First-principles data

| Formula | Space group | Case | Theory | Remark | Result |
|---|---|---|---|---|---|
| gallium arsenide GaAs | P42/mnm, tetragonal | hole-type charge carriers | r2SCAN + spin-orbit coupling | The undoped crystal's own electrons and holes change the coefficient by 10 μV/K or more up to 10¹⁸ per cm³ at 900 K, and the second set's often at heavier doping and lower temperature too. Those values hang on the gap, and on giving electrons and holes the same relaxation time. r2SCAN usually makes a gap too narrow. HSE06 gives these bands a gap of 1.24 eV | Seebeck coefficient at 600 K (doping 1e+18 per cm³) 548 μV/K; Seebeck coefficient at 600 K (doping 1e+19 per cm³) 354 μV/K; Seebeck coefficient at 600 K (doping 1e+20 per cm³) 177 μV/K; Seebeck coefficient at 600 K (doping 1e+21 per cm³) 73 μV/K |
| lanthanum yttrium scandium oxide LaY3Sc4O12 | Pm, monoclinic | n-type carriers | HSE06 + spin-orbit coupling | - | Seebeck coefficient at 600 K (doping 1e+18 per cm³) -729 μV/K; Seebeck coefficient at 600 K (doping 1e+19 per cm³) -531 μV/K; Seebeck coefficient at 600 K (doping 1e+20 per cm³) -334 μV/K; Seebeck coefficient at 600 K (doping 1e+21 per cm³) -153 μV/K |
| Ag2HgGeTe2Se2 | C2 | holes | r2SCAN + spin-orbit coupling | The undoped crystal's own electrons and holes change the coefficient by 10 μV/K or more up to 10¹⁸ per cm³ at 300 K, up to 10¹⁹ at 600 K and up to 10²⁰ at 900 K, and the second set's often at heavier doping and lower temperature too. Those values, of which some even have their sign reversed, hang on the gap, and on giving electrons and holes the same relaxation time. r2SCAN usually makes a gap too narrow. HSE06 gives these bands a gap of 0.46 eV | Seebeck coefficient at 600 K (doping 1e+18 per cm³) -83 μV/K; Seebeck coefficient at 600 K (doping 1e+19 per cm³) 220 μV/K; Seebeck coefficient at 600 K (doping 1e+20 per cm³) 216 μV/K; Seebeck coefficient at 600 K (doping 1e+21 per cm³) 104 μV/K |
| Cd(BH4)2 | P42nm, tetragonal | hole-type charge carriers | HSE06 + spin-orbit coupling | - | Seebeck coefficient at 600 K (doping 1e+18 per cm³) 781 μV/K; Seebeck coefficient at 600 K (doping 1e+19 per cm³) 583 μV/K; Seebeck coefficient at 600 K (doping 1e+20 per cm³) 387 μV/K; Seebeck coefficient at 600 K (doping 1e+21 per cm³) 206 μV/K |
| BaZnSi3O8 | P-1 | holes | HSE06 + spin-orbit coupling | The holes are so heavy that they may hop rather than move in bands, which the calculation assumes | Seebeck coefficient at 600 K (doping 1e+18 per cm³) 806 μV/K; Seebeck coefficient at 600 K (doping 1e+19 per cm³) 608 μV/K; Seebeck coefficient at 600 K (doping 1e+20 per cm³) 409 μV/K; Seebeck coefficient at 600 K (doping 1e+21 per cm³) 211 μV/K |
| SrGe3S4 | Pm, monoclinic | n-type carriers | HSE06 + spin-orbit coupling | - | Seebeck coefficient at 600 K (doping 1e+18 per cm³) -490 μV/K; Seebeck coefficient at 600 K (doping 1e+19 per cm³) -292 μV/K; Seebeck coefficient at 600 K (doping 1e+20 per cm³) -104 μV/K |
| Ba2SeS | R-3m, rhombohedral | n-type carriers | r2SCAN + spin-orbit coupling | - | Seebeck coefficient at 600 K (doping 1e+18 per cm³) -591 μV/K; Seebeck coefficient at 600 K (doping 1e+19 per cm³) -393 μV/K; Seebeck coefficient at 600 K (doping 1e+20 per cm³) -204 μV/K; Seebeck coefficient at 600 K (doping 1e+21 per cm³) -65 μV/K |
| zircon (ZrSiO4) | - | n-type carriers | HSE06 + spin-orbit coupling | - | Seebeck coefficient at 600 K (doping 1e+18 per cm³) -830 μV/K; Seebeck coefficient at 600 K (doping 1e+19 per cm³) -632 μV/K; Seebeck coefficient at 600 K (doping 1e+20 per cm³) -433 μV/K; Seebeck coefficient at 600 K (doping 1e+21 per cm³) -235 μV/K |